r2SCAN+rVV10 gives the Sr2SF2 (10-12) surface (P-3m1, no. 164) an electron affinity χ from a semilocal functional of 1.23 eV and a VBM depth below vacuum (semi-local functional) of 4.83 eV.